First-principles data

At the HSE06 level, a (010)-oriented surface of Ga2Ni4La3 (space group C2/m) (thickness t = 4.2 Å) shows a DOS near EF (about ±0.2 eV) of 0.544 states/eV per atom.
At the MS0 level, the (10-10) surface of CaIrSn (space group P-62m) (6.2 Å film) shows a DOS near EF (about ±0.2 eV) of 0.298 states/eV per atom.
At the LDA level, the (110) surface of TiSe (space group Pnma) (4.5 Å film) shows a DOS near EF (about ±0.2 eV) of 1.310 states/eV per atom.
At the r2SCAN level, a (10-10) film of Ti2Ge (~12 Å thick, outermost Ti replaced by Zr) shows a DOS near EF (about ±0.2 eV) of 0.693 states/eV per atom.
According to BEEF-vdW, a (001)-oriented surface of Al4Cu2Ti3 (space group C2/m) (thickness t = 6.8 Å) has a DOS near EF (about ±0.2 eV) of 0.788 states/eV per atom.
According to HSEsol+SOC, a (110) film of Sc5GeS4 (approximately 12 Å thick, {210} in cubic notation, with yttrium replacing the outermost scandium) has a DOS near EF (about ±0.2 eV) of 0.377 states/eV per atom.
At the LDA level, CuFeO (space group P4/nmm) (remark: not the ground state) shows a DOS near EF (about ±0.2 eV) of 0.723 states/eV per atom, a spin polarization near EF of -43.09 % and a largest single-site spin moment (m_max) of 2.967 μ_B.
At the HISS level, a (100)-oriented surface of GaZn3Ca (space group I4mm) (thickness t = 8.3 Å) shows a DOS near EF (about ±0.2 eV) of 0.290 states/eV per atom.
At the PBEsol level, a (110) film of Ga2ZnY3 (~10 Å thick, outermost Ga replaced by Al) shows a DOS near EF (about ±0.2 eV) of 0.778 states/eV per atom.
At the r2SCAN level, a (010)-oriented surface of IrZr2P (space group P21/m) (thickness t = 3.8 Å) shows a DOS near EF (about ±0.2 eV) of 0.748 states/eV per atom.
At the optB88-vdW level, the (100) surface of LaNiGeN (space group P4/nmm) (5.7 Å film) shows a DOS near EF (about ±0.2 eV) of 0.482 states/eV per atom.
At the HSE12s level, a (11-20)-oriented surface of InNi2PdSb (space group P3m1) (thickness t = 6.3 Å) shows a DOS near EF (about ±0.2 eV) of 0.405 states/eV per atom.
At the PBEsol level, a (10-10)-oriented surface of Al3CuNi2Y3 (space group P-62m) (thickness t = 6.0 Å) shows a DOS near EF (about ±0.2 eV) of 0.728 states/eV per atom.
According to PBEsol, Pd3PtMg2 (space group Cmmm) has a DOS near EF (about ±0.2 eV) of 0.473 states/eV per atom, a shear modulus (VRH average) of 53.73 GPa, an E_VRH of 143.3 GPa, a ν (Hill average) of 0.334, a speed of sound (longitudinal, polycrystalline) of 4.578 km/s and a polycrystalline transverse sound velocity of 2.288 km/s.
At the MS-PBEl level, a (110) film of Ir4Mg (approximately 13 Å thick, {210} in cubic notation, with platinum replacing the outermost iridium) shows a DOS near EF (about ±0.2 eV) of 0.973 states/eV per atom.
According to r2SCAN+rVV10, a (010)-oriented surface of In2Ni (space group Fddd) (thickness t = 9.4 Å) has a DOS near EF (about ±0.2 eV) of 0.443 states/eV per atom.
At the PBEsol level, a (100) film of Ni2Ca2Ge (approximately 9 Å thick, indexed in the ordered unit cell, with Sr on the outermost Ca sites) (remark: doubtful) shows a DOS near EF (about ±0.2 eV) of 0.615 states/eV per atom.
According to LDA, a (11-20)-oriented surface of BiLa2S (space group R-3m) (thickness t = 10.9 Å) has a DOS near EF (about ±0.2 eV) of 0.498 states/eV per atom.
According to r2SCAN, a (110) film of Cu2La (~13 Å thick, outermost Cu replaced by Ag) has a DOS near EF (about ±0.2 eV) of 0.668 states/eV per atom.
At the WC level, the (100) surface of V2MoO6 (space group P42/mnm) (9.3 Å film) shows a DOS near EF (about ±0.2 eV) of 0.469 states/eV per atom, a spin polarization near EF of 29.33 % and a largest single-site spin moment (m_max) of 0.916 μ_B.
At the HSE06 level, a (100)-oriented surface of GaNiTa (space group I4mm) (thickness t = 11.4 Å) shows a DOS near EF (about ±0.2 eV) of 0.552 states/eV per atom.
At the r2SCAN+SOC level, a (101)-oriented surface of Au4PtSc5 (space group P4/mmm) (thickness t = 6.6 Å) shows a DOS near EF (about ±0.2 eV) of 0.722 states/eV per atom.
According to PBEsol, a (110)-oriented surface of SnPd7P2 (space group Fmmm) (thickness t = 4.0 Å) (remark: doubtful) has a DOS near EF (about ±0.2 eV) of 0.463 states/eV per atom.
According to vdW-DF3-opt2, In4Rh5Nb (space group P4/mmm) has a DOS near EF (about ±0.2 eV) of 0.565 states/eV per atom.